Simulation summary

According to DLPNO-CCSD(T)/CBS//B3LYP-D4 plus ωB97M-V/SMD solvation, the aqueous cleavage of the Si-Si bond of SiH3-SiH3 (a cluster model of silicon) by HO2⁻ (keeping its O-O bond) (3 further explicit waters, etchant at 1 mol/L, associative path) (remark: this method missed its lab check) has a free energy of activation ΔG_act (25 °C, max. rise from reactants or any prior minimum) of 68.2 kJ/mol and a per-bond log10 TST rate (rate in s⁻¹) for 1 M etchant at T = 25 °C of 0.8.

According to LC-ωPBE-D3(BJ)/SMD//B3LYP-D4, the aqueous cleavage of the Si-O bond of Si(OH)3-OSi(OH)3 (a cluster model of SiO2) by acid hydrolysis with H3O⁺ (1 further explicit water, etchant at 1 mol/L, associative path) (remark: this method missed its lab check; with so few waters the separated reactants lie too high, so the etchant seems too reactive) has a free energy of activation ΔG_act (25 °C, max. rise from reactants or any prior minimum) of 85.9 kJ/mol and a per-bond log10 TST rate (rate in s⁻¹) for 1 M etchant at T = 25 °C of -2.3.

According to DLPNO-CCSD(T)/CBS//B3LYP-D4 plus ωB97M-V/SMD solvation, the aqueous-phase reaction of OH⁻ with SiH₂(OH)-SiH₂OH (Si cluster model) that breaks the Si-Si bond (3 further explicit waters, etchant at 1 mol/L, an alternative to the lowest path found, associative path) (remark: this method missed its lab check) has a free energy of activation ΔG_act (25 °C, max. rise from reactants or any prior minimum) of 58.0 kJ/mol.

At the ωB97M-V/SMD//B3LYP-D4 level, H₃O⁺-assisted hydrolysis of In(OH)₂(H₂O)–PH₂ (a cluster mimicking InP) at the In–P bond in water (3 further explicit waters, etchant at 1 mol/L, hydrolysis) (remark: this method missed its lab check; the metal has fewer neighbors than in many solids, so may react far more easily than its film; the metal may hold too few waters; ωB97M-V's barriers on metals are below measured ones) shows a free energy of activation ΔG_act (25 °C, max. rise from reactants or any prior minimum) of 101.9 kJ/mol and a per-bond log10 TST rate (rate in s⁻¹) for 1 M etchant at T = 25 °C of -5.1.